Relaxed structures from a DFT study of interstitial Li at the threading edge (a-type) dislocation in AlN (P63mc)

They can include metastable forms and reference structures, such as a clean host or a free molecule. Learned potentials proposed many of the starting structures, and made any amorphous part.

The defect in the perfect supercell (Al336LiN336), relaxed in r2SCAN:
673
Lattice="17.088 -18.8346 0 20.1949 18.8346 0 0 0 9.9566" pbc="T T T"
Al 32.562 -0.932 0.044
Al 35.79 -0.931 0.045
Al 34.176 1.864 0.044
N 17.082 -17.044 1.884
N 15.534 -14.346 1.889
N 18.643 -14.349 1.882
N 21.75 -14.349 1.883
N 10.873 -11.657 1.884
N 13.981 -11.656 1.886
N 17.089 -11.656 1.884
N 20.196 -11.658 1.883
N 23.303 -11.659 1.883
N 9.32 -8.967 1.883
N 12.427 -8.967 1.884
N 15.535 -8.966 1.884
N 18.642 -8.967 1.883
N 21.749 -8.968 1.883
N 24.855 -8.969 1.883
N 7.768 -6.277 1.883
N 10.874 -6.277 1.883
N 13.981 -6.277 1.883
N 17.088 -6.277 1.883
N 20.195 -6.277 1.883
N 23.301 -6.278 1.883
N 26.407 -6.279 1.883
N 29.514 -6.281 1.884
N 6.215 -3.587 1.884
N 9.322 -3.587 1.883
N 12.428 -3.587 1.883
N 15.535 -3.587 1.883
N 18.641 -3.587 1.883
N 21.747 -3.587 1.883
N 24.853 -3.588 1.884
N 27.96 -3.589 1.885
N 31.065 -3.589 1.889
N 1.556 -0.899 1.889
N 4.663 -0.897 1.884
N 7.769 -0.896 1.883
N 10.875 -0.897 1.883
N 13.981 -0.897 1.882
N 17.087 -0.897 1.882
N 20.193 -0.897 1.882
N 23.299 -0.897 1.883
N 26.405 -0.897 1.884
N 29.512 -0.899 1.889
N 32.617 -0.9 1.917
N 35.735 -0.9 1.917
N 3.109 1.795 1.882
N 6.216 1.795 1.883
N 9.322 1.794 1.882
N 12.428 1.794 1.882
N 15.534 1.793 1.882
N 18.64 1.793 1.882
N 21.746 1.794 1.882
N 24.853 1.794 1.883
N 27.96 1.795 1.882
N 31.075 1.79 1.884
N 34.176 1.8 1.917
N 7.769 4.485 1.882
N 10.875 4.484 1.882
N 13.981 4.483 1.882
N 17.087 4.483 1.882
N 20.194 4.484 1.882
N 23.3 4.484 1.882
N 26.407 4.485 1.882
N 29.514 4.486 1.882
N 32.623 4.489 1.889
N 9.321 7.175 1.882
N 12.427 7.173 1.882
N 15.534 7.173 1.882
N 18.641 7.173 1.882
N 21.747 7.174 1.882
N 24.854 7.175 1.882
N 27.96 7.177 1.883
N 10.873 9.864 1.883
N 13.98 9.863 1.882
N 17.087 9.864 1.882
N 20.195 9.864 1.882
N 23.302 9.865 1.883
N 26.408 9.866 1.883
N 15.534 12.554 1.882
N 18.641 12.554 1.882
N 21.749 12.555 1.884
N 24.856 12.556 1.884
N 20.198 15.246 1.889
N 23.304 15.246 1.886
N 17.088 15.254 1.883
Al 13.981 -15.227 2.495
Al 17.092 -15.239 2.47
Al 20.2 -15.244 2.472
Al 18.644 -12.551 2.472
Al 21.751 -12.554 2.472
Al 12.426 -12.547 2.477
Al 15.536 -12.546 2.477
Al 10.873 -9.861 2.473
Al 13.981 -9.86 2.474
Al 17.089 -9.86 2.473
Al 20.196 -9.863 2.472
Al 23.302 -9.865 2.472
Al 26.408 -9.867 2.472
Al 9.321 -7.173 2.473
Al 12.428 -7.172 2.473
Al 15.535 -7.172 2.473
Al 18.642 -7.172 2.472
Al 21.748 -7.174 2.472
Al 24.853 -7.176 2.472
Al 27.959 -7.179 2.473
Al 4.665 -4.486 2.474
Al 7.77 -4.484 2.473
Al 10.875 -4.483 2.472
Al 13.981 -4.483 2.472
Al 17.088 -4.483 2.472
Al 20.194 -4.483 2.472
Al 23.299 -4.485 2.473
Al 26.404 -4.487 2.474
Al 29.508 -4.491 2.476
Al 3.116 -1.796 2.477
Al 6.219 -1.794 2.473
Al 9.323 -1.793 2.472
Al 12.429 -1.793 2.472
Al 15.534 -1.793 2.472
Al 18.64 -1.793 2.472
Al 21.745 -1.794 2.472
Al 24.85 -1.795 2.473
Al 27.953 -1.797 2.477
Al 31.052 -1.804 2.494
Al 34.176 -1.801 2.498
Al 1.562 0.897 2.47
Al 4.666 0.897 2.472
Al 7.771 0.897 2.472
Al 10.876 0.897 2.472
Al 13.981 0.897 2.472
Al 17.087 0.897 2.472
Al 20.193 0.897 2.472
Al 23.298 0.897 2.472
Al 26.402 0.897 2.472
Al 29.507 0.896 2.47
Al 32.616 0.901 2.498
Al 35.736 0.901 2.499
Al 6.217 3.589 2.472
Al 9.322 3.587 2.472
Al 12.428 3.587 2.472
Al 15.534 3.586 2.472
Al 18.64 3.586 2.472
Al 21.746 3.587 2.472
Al 24.852 3.588 2.472
Al 27.957 3.59 2.472
Al 31.065 3.596 2.47
Al 7.768 6.278 2.472
Al 10.874 6.277 2.472
Al 13.98 6.276 2.472
Al 17.087 6.276 2.472
Al 20.194 6.276 2.472
Al 23.3 6.278 2.472
Al 26.406 6.28 2.472
Al 29.513 6.283 2.472
Al 12.426 8.966 2.472
Al 15.533 8.965 2.472
Al 18.641 8.965 2.472
Al 21.749 8.966 2.472
Al 24.855 8.969 2.472
Al 27.961 8.971 2.472
Al 13.978 11.654 2.472
Al 17.088 11.654 2.472
Al 20.197 11.655 2.472
Al 23.305 11.657 2.473
Al 26.41 11.66 2.473
Al 15.529 14.343 2.47
Al 18.646 14.343 2.47
Al 21.755 14.344 2.477
Al 20.212 17.032 2.495
N 13.981 -15.245 4.391
N 17.092 -15.238 4.368
N 20.198 -15.245 4.372
N 12.427 -12.553 4.376
N 15.535 -12.553 4.376
N 18.644 -12.551 4.372
N 21.75 -12.555 4.372
N 10.874 -9.863 4.373
N 13.981 -9.863 4.373
N 17.088 -9.863 4.373
N 20.196 -9.863 4.372
N 23.302 -9.865 4.372
N 26.408 -9.867 4.372
N 9.321 -7.173 4.372
N 12.428 -7.173 4.372
N 15.535 -7.173 4.372
N 18.641 -7.173 4.372
N 21.748 -7.174 4.372
N 24.854 -7.175 4.372
N 27.96 -7.177 4.373
N 4.662 -4.485 4.373
N 7.769 -4.484 4.372
N 10.875 -4.483 4.372
N 13.981 -4.483 4.372
N 17.088 -4.483 4.372
N 20.194 -4.484 4.372
N 23.3 -4.484 4.372
N 26.406 -4.485 4.373
N 29.513 -4.486 4.376
N 3.11 -1.794 4.376
N 6.216 -1.794 4.373
N 9.322 -1.794 4.372
N 12.428 -1.793 4.372
N 15.534 -1.793 4.372
N 18.64 -1.793 4.372
N 21.746 -1.794 4.372
N 24.852 -1.794 4.373
N 27.959 -1.795 4.376
N 31.067 -1.795 4.391
N 34.176 -1.802 4.4
N 1.563 0.896 4.368
N 4.666 0.897 4.372
N 7.77 0.897 4.372
N 10.875 0.897 4.372
N 13.981 0.897 4.371
N 17.087 0.897 4.371
N 20.193 0.897 4.371
N 23.299 0.896 4.371
N 26.403 0.896 4.371
N 29.505 0.896 4.368
N 32.616 0.901 4.399
N 35.736 0.901 4.4
N 6.216 3.588 4.372
N 9.322 3.587 4.372
N 12.428 3.587 4.371
N 15.534 3.587 4.371
N 18.64 3.587 4.371
N 21.747 3.587 4.371
N 24.853 3.588 4.372
N 27.959 3.589 4.372
N 31.065 3.597 4.368
N 7.768 6.278 4.372
N 10.874 6.277 4.371
N 13.98 6.277 4.371
N 17.087 6.277 4.371
N 20.194 6.277 4.371
N 23.301 6.278 4.371
N 26.407 6.279 4.372
N 29.513 6.283 4.372
N 12.426 8.966 4.371
N 15.533 8.966 4.371
N 18.642 8.966 4.371
N 21.749 8.967 4.371
N 24.855 8.969 4.372
N 27.962 8.971 4.372
N 13.978 11.655 4.371
N 17.088 11.656 4.372
N 20.197 11.655 4.371
N 23.303 11.658 4.373
N 26.41 11.66 4.372
N 15.528 14.342 4.368
N 18.647 14.342 4.368
N 21.75 14.349 4.376
N 20.197 17.04 4.391
Al 17.116 -17.025 4.943
Al 31.041 1.81 4.942
Al 17.088 15.215 4.942
Al 15.54 -14.342 4.967
Al 18.65 -14.34 4.96
Al 21.754 -14.347 4.961
Al 10.871 -11.654 4.963
Al 13.981 -11.653 4.964
Al 17.091 -11.653 4.963
Al 20.199 -11.654 4.961
Al 23.304 -11.658 4.961
Al 9.32 -8.966 4.962
Al 12.427 -8.965 4.962
Al 15.535 -8.965 4.962
Al 18.643 -8.965 4.962
Al 21.749 -8.967 4.961
Al 24.855 -8.969 4.961
Al 7.768 -6.277 4.962
Al 10.875 -6.276 4.962
Al 13.981 -6.276 4.962
Al 17.088 -6.276 4.962
Al 20.195 -6.277 4.961
Al 23.301 -6.278 4.962
Al 26.406 -6.28 4.962
Al 29.512 -6.284 4.962
Al 6.217 -3.588 4.962
Al 9.323 -3.587 4.962
Al 12.428 -3.586 4.961
Al 15.535 -3.586 4.961
Al 18.641 -3.587 4.961
Al 21.746 -3.587 4.961
Al 24.852 -3.588 4.962
Al 27.957 -3.59 4.964
Al 31.064 -3.596 4.967
Al 1.563 -0.896 4.967
Al 4.667 -0.896 4.963
Al 7.771 -0.896 4.962
Al 10.876 -0.897 4.961
Al 13.981 -0.897 4.961
Al 17.087 -0.897 4.961
Al 20.193 -0.897 4.961
Al 23.298 -0.897 4.961
Al 26.402 -0.897 4.962
Al 29.506 -0.896 4.967
Al 32.618 -0.899 4.971
Al 35.734 -0.899 4.971
Al 3.119 1.797 4.96
Al 6.22 1.795 4.961
Al 9.324 1.794 4.961
Al 12.429 1.793 4.961
Al 15.534 1.793 4.961
Al 18.64 1.793 4.961
Al 21.745 1.794 4.961
Al 24.848 1.794 4.961
Al 27.949 1.797 4.96
Al 34.176 1.799 4.971
Al 7.77 4.485 4.961
Al 10.875 4.484 4.961
Al 13.981 4.483 4.961
Al 17.087 4.482 4.961
Al 20.193 4.483 4.961
Al 23.298 4.484 4.961
Al 26.403 4.487 4.961
Al 29.507 4.494 4.96
Al 32.617 4.493 4.967
Al 9.321 7.174 4.961
Al 12.427 7.172 4.961
Al 15.534 7.171 4.961
Al 18.641 7.171 4.961
Al 21.747 7.173 4.961
Al 24.853 7.176 4.961
Al 27.958 7.18 4.961
Al 10.873 9.863 4.961
Al 13.979 9.859 4.961
Al 17.087 9.859 4.961
Al 20.196 9.86 4.961
Al 23.302 9.864 4.961
Al 26.408 9.867 4.961
Al 15.531 12.544 4.96
Al 18.644 12.544 4.96
Al 21.751 12.551 4.962
Al 24.857 12.555 4.962
Al 20.199 15.239 4.967
Al 23.307 15.245 4.964
N 17.143 -17.009 6.843
N 31.014 1.825 6.843
N 17.088 15.184 6.843
N 15.537 -14.352 6.868
N 18.652 -14.339 6.861
N 21.754 -14.347 6.861
N 10.873 -11.657 6.863
N 13.981 -11.658 6.864
N 17.09 -11.657 6.863
N 20.199 -11.654 6.861
N 23.304 -11.658 6.861
N 9.32 -8.967 6.861
N 12.428 -8.967 6.862
N 15.535 -8.967 6.862
N 18.642 -8.967 6.861
N 21.75 -8.967 6.861
N 24.856 -8.969 6.861
N 7.767 -6.277 6.861
N 10.874 -6.277 6.861
N 13.981 -6.277 6.861
N 17.088 -6.277 6.861
N 20.195 -6.277 6.861
N 23.301 -6.278 6.861
N 26.408 -6.279 6.862
N 29.515 -6.281 6.862
N 6.215 -3.587 6.862
N 9.322 -3.587 6.861
N 12.428 -3.587 6.861
N 15.534 -3.587 6.861
N 18.641 -3.587 6.861
N 21.747 -3.587 6.861
N 24.854 -3.588 6.862
N 27.961 -3.588 6.864
N 31.072 -3.588 6.868
N 1.553 -0.894 6.868
N 4.663 -0.896 6.863
N 7.769 -0.896 6.861
N 10.875 -0.897 6.861
N 13.981 -0.897 6.861
N 17.087 -0.897 6.861
N 20.193 -0.897 6.861
N 23.299 -0.897 6.861
N 26.406 -0.897 6.862
N 29.516 -0.894 6.868
N 32.641 -0.886 6.888
N 35.711 -0.886 6.889
N 3.122 1.797 6.861
N 6.22 1.795 6.861
N 9.323 1.794 6.861
N 12.429 1.793 6.861
N 15.534 1.793 6.861
N 18.64 1.793 6.861
N 21.745 1.794 6.861
N 24.849 1.795 6.861
N 27.947 1.797 6.861
N 34.176 1.773 6.889
N 7.77 4.485 6.861
N 10.875 4.484 6.861
N 13.981 4.483 6.86
N 17.087 4.483 6.86
N 20.193 4.483 6.86
N 23.299 4.484 6.861
N 26.403 4.487 6.861
N 29.505 4.496 6.861
N 32.62 4.483 6.868
N 9.322 7.175 6.861
N 12.427 7.172 6.861
N 15.534 7.172 6.86
N 18.641 7.172 6.86
N 21.747 7.173 6.861
N 24.853 7.176 6.861
N 27.958 7.18 6.861
N 10.874 9.864 6.861
N 13.979 9.86 6.861
N 17.087 9.859 6.86
N 20.196 9.86 6.861
N 23.301 9.865 6.861
N 26.407 9.867 6.861
N 15.53 12.542 6.861
N 18.645 12.542 6.861
N 21.749 12.555 6.862
N 24.856 12.557 6.862
N 20.192 15.247 6.868
N 23.303 15.247 6.864
Al 34.176 -1.902 7.375
Al 32.529 0.951 7.375
Al 35.823 0.951 7.375
Al 12.428 3.586 7.45
Al 15.534 3.586 7.45
Al 18.64 3.586 7.45
Al 21.745 3.587 7.45
Al 27.952 3.593 7.45
Al 13.98 6.275 7.45
Al 17.087 6.275 7.45
Al 20.194 6.276 7.45
Al 15.533 8.963 7.45
Al 17.087 11.648 7.45
Al 13.981 -15.239 7.461
Al 17.105 -15.22 7.455
Al 20.205 -15.241 7.45
Al 21.752 -12.553 7.45
Al 12.426 -12.548 7.453
Al 15.536 -12.548 7.453
Al 18.648 -12.545 7.452
Al 10.873 -9.861 7.451
Al 13.981 -9.86 7.452
Al 17.089 -9.86 7.451
Al 20.197 -9.861 7.451
Al 23.302 -9.864 7.45
Al 26.408 -9.867 7.45
Al 9.321 -7.173 7.451
Al 12.428 -7.172 7.451
Al 15.535 -7.172 7.451
Al 18.641 -7.172 7.451
Al 21.748 -7.173 7.451
Al 24.853 -7.176 7.451
Al 27.958 -7.178 7.451
Al 4.664 -4.486 7.452
Al 7.77 -4.484 7.451
Al 10.875 -4.483 7.451
Al 13.981 -4.483 7.451
Al 17.088 -4.483 7.45
Al 20.194 -4.483 7.451
Al 23.299 -4.485 7.451
Al 26.404 -4.487 7.452
Al 29.509 -4.49 7.452
Al 3.115 -1.796 7.453
Al 6.219 -1.794 7.451
Al 9.323 -1.793 7.451
Al 12.429 -1.793 7.45
Al 15.534 -1.793 7.45
Al 18.64 -1.793 7.45
Al 21.745 -1.794 7.45
Al 24.85 -1.795 7.451
Al 27.954 -1.797 7.452
Al 31.062 -1.798 7.461
Al 1.585 0.899 7.455
Al 4.673 0.898 7.452
Al 7.773 0.897 7.451
Al 10.876 0.897 7.45
Al 13.981 0.897 7.45
Al 17.087 0.897 7.45
Al 20.192 0.896 7.45
Al 23.296 0.896 7.451
Al 26.396 0.897 7.452
Al 29.484 0.899 7.454
Al 6.219 3.589 7.45
Al 9.323 3.587 7.45
Al 24.85 3.588 7.45
Al 31.052 3.614 7.454
Al 7.769 6.279 7.45
Al 10.874 6.276 7.45
Al 23.3 6.277 7.45
Al 26.405 6.281 7.45
Al 29.509 6.289 7.452
Al 12.425 8.964 7.451
Al 18.642 8.963 7.45
Al 21.75 8.965 7.451
Al 24.855 8.969 7.45
Al 27.961 8.973 7.451
Al 13.975 11.648 7.451
Al 20.2 11.649 7.452
Al 23.305 11.657 7.451
Al 26.41 11.66 7.451
Al 15.52 14.322 7.454
Al 18.655 14.322 7.454
Al 21.754 14.345 7.452
Al 20.201 17.037 7.461
Li 34.176 0 8.554
N 20.196 -15.246 9.35
N 12.428 -1.793 9.35
N 15.534 -1.793 9.35
N 18.64 -1.793 9.35
N 34.176 -1.76 9.332
N 10.875 0.897 9.35
N 13.981 0.897 9.35
N 17.087 0.897 9.35
N 20.193 0.897 9.35
N 32.652 0.88 9.332
N 35.7 0.88 9.332
N 9.321 3.587 9.35
N 12.428 3.587 9.35
N 15.534 3.587 9.35
N 18.641 3.587 9.35
N 21.747 3.587 9.35
N 24.854 3.588 9.35
N 27.961 3.588 9.35
N 7.767 6.278 9.35
N 10.874 6.277 9.35
N 13.981 6.277 9.35
N 17.087 6.277 9.35
N 20.194 6.277 9.35
N 23.301 6.278 9.35
N 15.534 8.967 9.35
N 18.641 8.967 9.35
N 17.088 11.658 9.349
N 13.981 -15.226 9.361
N 17.084 -15.25 9.354
N 18.642 -12.555 9.351
N 21.749 -12.555 9.35
N 12.426 -12.549 9.352
N 15.536 -12.549 9.352
N 10.874 -9.862 9.351
N 13.981 -9.862 9.351
N 17.089 -9.862 9.351
N 20.195 -9.864 9.351
N 23.301 -9.865 9.35
N 26.408 -9.867 9.35
N 9.321 -7.173 9.35
N 12.428 -7.173 9.351
N 15.535 -7.173 9.351
N 18.641 -7.173 9.35
N 21.748 -7.174 9.35
N 24.854 -7.176 9.35
N 27.959 -7.178 9.351
N 4.663 -4.485 9.351
N 7.769 -4.484 9.351
N 10.875 -4.483 9.35
N 13.981 -4.483 9.35
N 17.088 -4.483 9.35
N 20.194 -4.484 9.35
N 23.3 -4.484 9.35
N 26.405 -4.486 9.351
N 29.51 -4.49 9.352
N 3.114 -1.795 9.352
N 6.217 -1.794 9.351
N 9.323 -1.793 9.35
N 21.746 -1.794 9.35
N 24.851 -1.794 9.351
N 27.955 -1.796 9.352
N 31.051 -1.804 9.361
N 1.549 0.896 9.354
N 4.662 0.897 9.351
N 7.769 0.897 9.35
N 23.3 0.897 9.35
N 26.407 0.897 9.351
N 29.52 0.895 9.353
N 6.215 3.588 9.35
N 31.073 3.585 9.354
N 26.408 6.279 9.35
N 29.515 6.279 9.351
N 12.426 8.967 9.35
N 21.749 8.968 9.35
N 24.856 8.968 9.35
N 27.962 8.97 9.351
N 13.98 11.658 9.351
N 20.195 11.659 9.351
N 23.304 11.658 9.351
N 26.41 11.66 9.351
N 21.753 14.346 9.352
N 15.535 14.355 9.353
N 18.64 14.355 9.353
N 20.213 17.031 9.361
Al 17.085 -17.042 9.94
Al 15.541 -14.331 9.947
Al 18.647 -14.347 9.941
Al 21.752 -14.348 9.94
Al 10.871 -11.652 9.941
Al 13.981 -11.651 9.943
Al 17.092 -11.651 9.941
Al 20.198 -11.656 9.94
Al 23.304 -11.658 9.939
Al 9.32 -8.965 9.94
Al 12.427 -8.964 9.941
Al 15.535 -8.964 9.941
Al 18.643 -8.965 9.94
Al 21.749 -8.967 9.94
Al 24.855 -8.969 9.94
Al 7.768 -6.277 9.94
Al 10.875 -6.276 9.94
Al 13.981 -6.275 9.94
Al 17.088 -6.276 9.94
Al 20.195 -6.277 9.94
Al 23.3 -6.278 9.94
Al 26.406 -6.281 9.94
Al 29.511 -6.285 9.941
Al 6.218 -3.588 9.941
Al 9.323 -3.587 9.94
Al 12.428 -3.586 9.94
Al 15.535 -3.586 9.94
Al 18.641 -3.587 9.939
Al 21.746 -3.587 9.94
Al 24.851 -3.588 9.94
Al 27.955 -3.592 9.942
Al 31.056 -3.603 9.947
Al 1.573 -0.9 9.947
Al 4.669 -0.897 9.941
Al 7.771 -0.896 9.94
Al 10.876 -0.896 9.94
Al 13.982 -0.897 9.939
Al 17.087 -0.897 9.939
Al 20.193 -0.897 9.939
Al 23.297 -0.897 9.94
Al 26.4 -0.897 9.941
Al 29.496 -0.9 9.947
Al 3.112 1.797 9.941
Al 6.218 1.795 9.94
Al 9.323 1.794 9.94
Al 12.429 1.794 9.939
Al 15.534 1.793 9.939
Al 18.64 1.793 9.939
Al 21.745 1.794 9.939
Al 24.85 1.795 9.94
Al 27.956 1.797 9.941
Al 31.072 1.792 9.94
Al 7.77 4.485 9.939
Al 10.875 4.484 9.939
Al 13.981 4.483 9.939
Al 17.087 4.483 9.939
Al 20.193 4.483 9.939
Al 23.299 4.484 9.939
Al 26.404 4.486 9.939
Al 29.51 4.488 9.941
Al 32.616 4.503 9.947
Al 9.321 7.174 9.939
Al 12.427 7.173 9.939
Al 15.534 7.172 9.939
Al 18.641 7.172 9.939
Al 21.747 7.173 9.939
Al 24.853 7.175 9.939
Al 27.959 7.178 9.94
Al 10.872 9.862 9.94
Al 13.98 9.861 9.94
Al 17.087 9.861 9.939
Al 20.195 9.862 9.94
Al 23.302 9.863 9.94
Al 26.408 9.866 9.94
Al 15.534 12.55 9.941
Al 21.752 12.55 9.941
Al 18.641 12.55 9.941
Al 24.858 12.555 9.94
Al 20.207 15.232 9.947
Al 23.309 15.244 9.942
Al 17.088 15.25 9.94
